Simulation summary

When MgCu2 in Fd-3m, cubic is calculated with DFT (r2SCAN), the plasma energy in r2SCAN is 7.74 eV, the resistivity at 300 K of a square wire 8 nm wide in r2SCAN is 14.8 μΩ cm, the phonon-limited resistivity at 77 K by Ziman's formula in r2SCAN is 0.71 μΩ cm, the Drude lifetime of the electrons at 300 K in r2SCAN is 17.5 fs, the rise of the phonon-limited resistivity with temperature at 300 K in r2SCAN is 0.365 % per K and the ratio of the highest to the lowest resistivity by direction in r2SCAN is 1.00.

We ran DFT (r2SCAN) on Li2In5 in P4/mbm, tetragonal and found that its plasma energy in r2SCAN is 6.82 eV, its resistivity at 300 K of a square wire 8 nm wide in r2SCAN is 24.2 μΩ cm, its phonon-limited resistivity at 77 K by Ziman's formula is 4.43 μΩ cm, its Drude lifetime of the electrons at 300 K in r2SCAN is 5.2 fs, its rise of the phonon-limited resistivity with temperature at 300 K in r2SCAN is 0.344 % per K and its ratio of the highest to the lowest resistivity by direction in r2SCAN is 1.26.

When Pd5HgZn2 in I4/mmm, tetragonal is calculated with the bands' velocities (r2SCAN, with PBEsol's spin-orbit correction), the plasma energy in r2SCAN is 4.31 eV.

We ran DFT (r2SCAN) on Ti5VC5 in C2/m and found that its plasma energy in r2SCAN is 3.27 eV, its resistivity at 300 K of a square wire 8 nm wide in r2SCAN is 49.0 μΩ cm, its phonon-limited resistivity at 77 K by Ziman's formula in r2SCAN is 1.95 μΩ cm, its Drude lifetime of the electrons at 300 K in r2SCAN is 13.9 fs, its rise of the phonon-limited resistivity with temperature at 300 K in r2SCAN is 0.493 % per K and its ratio of the highest to the lowest resistivity by direction in r2SCAN is 1.26.

We ran the bands' velocities (r2SCAN, with PBEsol's spin-orbit correction) on Lu5Pb3 in P63/mcm and found that its plasma energy in r2SCAN is 1.69 eV.

When TiTaSi in Fddd, orthorhombic is calculated with DFT (r2SCAN), the plasma energy in r2SCAN is 3.25 eV, the resistivity at 300 K of a square wire 8 nm wide in r2SCAN is 37.5 μΩ cm, the phonon-limited resistivity at 77 K by Ziman's formula in r2SCAN is 5.38 μΩ cm, the Drude lifetime of the electrons at 300 K in r2SCAN is 11.3 fs, the rise of the phonon-limited resistivity with temperature at 300 K is 0.378 % per K and the ratio of the highest to the lowest resistivity by direction in r2SCAN is 3.37.

We ran DFT (r2SCAN) on BaRhCd in C2/m, monoclinic and found that its plasma energy in r2SCAN is 2.20 eV, its resistivity at 300 K of a square wire 8 nm wide in r2SCAN is 103.0 μΩ cm, its phonon-limited resistivity at 77 K by Ziman's formula in r2SCAN is 11.21 μΩ cm, its Drude lifetime of the electrons at 300 K is 19.3 fs, its rise of the phonon-limited resistivity with temperature at 300 K in r2SCAN is 0.343 % per K and its ratio of the highest to the lowest resistivity by direction in r2SCAN is 1.80.

We ran DFT (r2SCAN) on La5Ni6 in Cmmm, orthorhombic and found that its plasma energy in r2SCAN is 3.23 eV, its resistivity at 300 K of a square wire 8 nm wide in r2SCAN is 73.3 μΩ cm, its phonon-limited resistivity at 77 K by Ziman's formula is 18.10 μΩ cm, its Drude lifetime of the electrons at 300 K in r2SCAN is 5.6 fs, its rise of the phonon-limited resistivity with temperature at 300 K in r2SCAN is 0.342 % per K and its ratio of the highest to the lowest resistivity by direction in r2SCAN is 3.10.

We ran the bands' velocities (r2SCAN, with PBEsol's spin-orbit correction) on LiSn4Se5 in I4/m, tetragonal and found that its plasma energy in r2SCAN is 3.32 eV.

We ran DFT (r2SCAN) on YPt8P2 in C2/m and found that its plasma energy in r2SCAN is 3.66 eV, its resistivity at 300 K of a square wire 8 nm wide in r2SCAN is 49.9 μΩ cm, its phonon-limited resistivity at 77 K by Ziman's formula in r2SCAN is 6.82 μΩ cm, its Drude lifetime of the electrons at 300 K in r2SCAN is 11.0 fs, its rise of the phonon-limited resistivity with temperature at 300 K is 0.350 % per K and its ratio of the highest to the lowest resistivity by direction in r2SCAN is 1.84.

We ran the bands' velocities (r2SCAN, with PBEsol's spin-orbit correction) on Ni5Zn2Sn in I4/mmm, tetragonal and found that its plasma energy in r2SCAN is 4.83 eV.

When W5Mo3 in P4/mmm is calculated with DFT (r2SCAN), the plasma energy in r2SCAN is 7.34 eV, the resistivity at 300 K of a square wire 8 nm wide in r2SCAN is 17.3 μΩ cm, the phonon-limited resistivity at 77 K by Ziman's formula in r2SCAN is 0.71 μΩ cm, the Drude lifetime of the electrons at 300 K in r2SCAN is 15.5 fs, the rise of the phonon-limited resistivity with temperature at 300 K in r2SCAN is 0.375 % per K and the ratio of the highest to the lowest resistivity by direction in r2SCAN is 1.12.

We ran the bands' velocities (r2SCAN, with PBEsol's spin-orbit correction) on Rh4Sn3As in R3, rhombohedral (spin-orbit: if heavy) and found that its plasma energy in r2SCAN is 3.01 eV.

We ran DFT (r2SCAN) on HfPd15Pb4 in P4/mmm and found that its plasma energy in r2SCAN is 2.01 eV, its resistivity at 300 K of a square wire 8 nm wide in r2SCAN is 85.4 μΩ cm, its phonon-limited resistivity at 77 K by Ziman's formula in r2SCAN is 8.64 μΩ cm, its Drude lifetime of the electrons at 300 K in r2SCAN is 28.2 fs, its rise of the phonon-limited resistivity with temperature at 300 K is 0.346 % per K and its ratio of the highest to the lowest resistivity by direction in r2SCAN is 1.94.

When Zr2NiSi in P21/m is calculated with DFT (r2SCAN), the plasma energy in r2SCAN is 3.31 eV, the resistivity at 300 K of a square wire 8 nm wide in r2SCAN is 51.2 μΩ cm, the phonon-limited resistivity at 77 K by Ziman's formula in r2SCAN is 8.73 μΩ cm, the Drude lifetime of the electrons at 300 K is 7.58 fs, the rise of the phonon-limited resistivity with temperature at 300 K in r2SCAN is 0.367 % per K and the ratio of the highest to the lowest resistivity by direction in r2SCAN is 2.04.

When HfTi3N4 in Cmmm is calculated with DFT (r2SCAN), the plasma energy in r2SCAN is 6.96 eV, the resistivity at 300 K of a square wire 8 nm wide in r2SCAN is 27.2 μΩ cm, the phonon-limited resistivity at 77 K by Ziman's formula in r2SCAN is 2.24 μΩ cm, the Drude lifetime of the electrons at 300 K in r2SCAN is 4.4 fs, the rise of the phonon-limited resistivity with temperature at 300 K in r2SCAN is 0.417 % per K and the ratio of the highest to the lowest resistivity by direction in r2SCAN is 1.11.

We ran DFT (r2SCAN) on HoPtGe in Pnma, orthorhombic and found that its plasma energy in r2SCAN is 4.15 eV, its resistivity at 300 K of a square wire 8 nm wide in r2SCAN is 37.2 μΩ cm, its phonon-limited resistivity at 77 K by Ziman's formula in r2SCAN is 6.83 μΩ cm, its Drude lifetime of the electrons at 300 K in r2SCAN is 8.3 fs, its rise of the phonon-limited resistivity with temperature at 300 K is 0.347 % per K and its ratio of the highest to the lowest resistivity by direction in r2SCAN is 1.99.

When Er4Ni3Si in Pmm2, orthorhombic is calculated with DFT (r2SCAN), the plasma energy in r2SCAN is 3.05 eV, the resistivity at 300 K of a square wire 8 nm wide in r2SCAN is 50.2 μΩ cm, the phonon-limited resistivity at 77 K by Ziman's formula is 10.11 μΩ cm, the Drude lifetime of the electrons at 300 K in r2SCAN is 10.1 fs, the rise of the phonon-limited resistivity with temperature at 300 K in r2SCAN is 0.350 % per K and the ratio of the highest to the lowest resistivity by direction in r2SCAN is 4.01.

We ran the bands' velocities (r2SCAN, with PBEsol's spin-orbit correction) on Zr4AuIn3 in P4/mmm, tetragonal and found that its plasma energy in r2SCAN is 3.91 eV.

When LaIr2As2 in P4/nmm, tetragonal is calculated with DFT (r2SCAN), the plasma energy in r2SCAN is 3.37 eV, the resistivity at 300 K of a square wire 8 nm wide in r2SCAN is 71.2 μΩ cm, the phonon-limited resistivity at 77 K by Ziman's formula in r2SCAN is 9.49 μΩ cm, the Drude lifetime of the electrons at 300 K in r2SCAN is 8.1 fs, the rise of the phonon-limited resistivity with temperature at 300 K in r2SCAN is 0.355 % per K and the ratio of the highest to the lowest resistivity by direction in r2SCAN is 1.31.

When Sc3P2Te in P63/mmc, hexagonal is calculated with DFT (r2SCAN), the plasma energy in r2SCAN is 3.02 eV, the resistivity at 300 K of a square wire 8 nm wide in r2SCAN is 26.7 μΩ cm, the phonon-limited resistivity at 77 K by Ziman's formula in r2SCAN is 1.74 μΩ cm, the Drude lifetime of the electrons at 300 K in r2SCAN is 28.8 fs, the rise of the phonon-limited resistivity with temperature at 300 K is 0.399 % per K and the ratio of the highest to the lowest resistivity by direction in r2SCAN is 51.96.

We ran DFT (r2SCAN) on YRh3C in Pm-3m, cubic and found that its plasma energy in r2SCAN is 1.96 eV, its resistivity at 300 K of a square wire 8 nm wide in r2SCAN is 175.1 μΩ cm, its phonon-limited resistivity at 77 K by Ziman's formula is 4.05 μΩ cm, its Drude lifetime of the electrons at 300 K in r2SCAN is 50.9 fs, its rise of the phonon-limited resistivity with temperature at 300 K in r2SCAN is 0.377 % per K and its ratio of the highest to the lowest resistivity by direction in r2SCAN is 1.00.

When NaAuIn2 in Cmcm, orthorhombic is calculated with the bands' velocities (r2SCAN, with PBEsol's spin-orbit correction), the plasma energy in r2SCAN is 4.58 eV.

We ran DFT (r2SCAN) on HgSb2 in P-3m1, trigonal and found that its plasma energy in r2SCAN is 5.11 eV, its resistivity at 300 K of a square wire 8 nm wide in r2SCAN is 48.8 μΩ cm, its phonon-limited resistivity at 77 K by Ziman's formula in r2SCAN is 7.97 μΩ cm, its Drude lifetime of the electrons at 300 K in r2SCAN is 5.4 fs, its rise of the phonon-limited resistivity with temperature at 300 K in r2SCAN is 0.340 % per K and its ratio of the highest to the lowest resistivity by direction in r2SCAN is 1.37.